Relaxed structures from a DFT study of Mg on Ti's site next to interstitial H in TiO2 (P42/mnm)

They can include metastable forms, forms that only their symmetry keeps from distorting, and reference structures, such as a clean host or a free molecule. Many lattices were held, and may come from another functional. Learned potentials proposed many of the starting structures, and made any amorphous part.

A supercell with the defect (1 H, 1 Mg, 96 O and 47 Ti atoms, net moment 1 μB), relaxed in HSE06:
145
Lattice="0 9.1924 8.8595 9.1924 0 -8.8595 0 9.1924 -8.8595" pbc="T T T"
O 7.773 7.802 -14.77
Ti 9.112 9.214 -14.802
O 8.315 5.516 -13.309
O 5.487 8.3 -13.287
O 8.299 10.085 -13.281
Ti 9.172 4.519 -11.812
O 7.788 7.787 -11.806
Ti 4.594 9.146 -11.802
Ti 9.182 9.208 -11.822
O 6.002 10.595 -11.804
O 7.788 12.392 -11.805
Ti 9.189 13.766 -11.83
O 8.294 5.479 -10.333
Ti 6.935 6.925 -10.326
O 5.488 8.293 -10.336
O 3.705 10.088 -10.333
O 8.301 10.09 -10.338
Ti 6.921 11.464 -10.34
O 5.493 12.898 -10.336
O 8.298 14.704 -10.33
Ti 9.123 4.561 -8.855
O 3.2 7.795 -8.856
O 7.786 7.784 -8.862
Ti 0.143 9.209 -8.874
Ti 4.565 9.189 -8.853
O 6.008 10.595 -8.871
O 7.793 12.39 -8.873
O 6.004 5.994 -8.849
O 1.424 10.599 -8.85
Ti 4.677 13.763 -8.84
Ti 9.133 13.86 -8.849
O 7.82 3.24 -8.747
O 8.317 0.904 -7.377
O 5.484 3.667 -7.399
O 3.703 5.498 -7.367
O 8.312 5.514 -7.358
Ti 2.379 6.942 -7.38
Ti 6.872 6.856 -7.381
O 0.904 8.293 -7.372
O 5.491 8.299 -7.379
O 3.713 10.091 -7.382
O 8.297 10.086 -7.387
Ti 2.298 11.518 -7.358
Ti 6.915 11.46 -7.433
O 5.495 12.892 -7.393
O 8.306 14.705 -7.394
Ti 6.835 16.124 -7.377
Ti 6.951 2.434 -7.318
O 7.804 12.408 -5.952
O 6.004 1.403 -5.879
O 3.194 3.188 -5.916
O 7.797 3.203 -5.873
Ti 4.501 4.597 -5.888
O 1.41 6.01 -5.914
O 6.006 5.991 -5.904
O 3.191 7.791 -5.897
O 7.779 7.798 -5.896
Ti 9.146 9.143 -5.911
Ti 4.682 9.253 -5.911
O 1.411 10.602 -5.901
O 6.012 10.603 -5.938
O 3.204 12.379 -5.899
Ti 4.554 13.797 -5.867
O 6.008 15.177 -5.897
O 0.914 3.72 -4.455
Ti 6.993 11.62 -4.504
O 3.699 0.892 -4.426
Ti 6.833 2.318 -4.397
O 5.486 3.698 -4.424
O 3.698 5.482 -4.433
O 8.303 5.499 -4.423
Ti 6.887 6.851 -4.426
Ti 2.236 6.955 -4.449
O 0.892 8.292 -4.422
O 5.486 8.293 -4.424
O 3.702 10.084 -4.425
O 8.266 10.092 -4.413
Ti 2.309 11.42 -4.42
O 0.894 12.904 -4.418
O 5.491 12.864 -4.412
O 3.709 14.68 -4.441
Ti 6.912 16.028 -4.424
O 7.83 12.426 -3.058
O 3.193 3.193 -2.95
O 1.398 5.992 -2.962
O 5.992 6.001 -2.956
O 3.165 7.768 -2.952
O 7.783 7.789 -2.952
O 1.404 10.591 -2.951
O 5.962 10.553 -3.037
O 3.182 12.388 -2.951
O 1.404 15.196 -2.954
O 6.006 15.187 -2.959
O 3.196 16.984 -2.954
Ti 4.6 4.632 -2.94
Ti 4.512 9.05 -2.947
Ti 9.138 9.257 -2.909
Ti 4.603 13.801 -2.927
Ti 2.363 2.353 -1.485
O 0.887 3.695 -1.471
O 3.69 5.487 -1.48
Ti 2.219 6.761 -1.472
Ti 6.911 6.961 -1.465
O 0.886 8.286 -1.473
O 5.471 8.292 -1.49
O 8.349 10.048 -1.47
O 3.709 10.095 -1.483
Mg 6.934 11.539 -1.469
Ti 2.274 11.58 -1.481
O 0.892 12.901 -1.482
O 5.436 12.915 -1.474
O 3.695 14.698 -1.475
Ti 2.25 16.009 -1.478
O 0.917 17.476 -1.475
O 3.198 3.197 0
O 1.403 5.993 0.018
O 5.999 6.001 -0.001
O 3.168 7.775 0
O 7.738 7.841 0.007
Ti 0.056 9.166 -0.004
Ti 4.395 9.191 0.001
O 1.404 10.591 0
O 3.177 12.392 0.002
Ti 4.635 13.754 -0.028
O 1.41 15.193 0.001
H 6.719 9.672 0.054
O 6.084 10.412 0.072
O 0.92 3.714 1.501
O 3.703 5.491 1.489
Ti 2.34 6.863 1.5
O 0.886 8.294 1.485
O 5.454 8.267 1.495
O 3.692 10.093 1.476
Ti 2.237 11.517 1.479
O 0.896 12.907 1.471
Ti 0.075 4.639 2.962
O 1.413 6.002 2.96
O 3.185 7.793 2.952
Ti 4.665 9.22 2.965
O 1.39 10.605 2.955
Ti 0.077 13.843 2.954
Ti 2.288 6.998 4.44
O 0.898 8.299 4.411
Ti 2.287 11.42 4.43
O 1.407 10.602 5.9
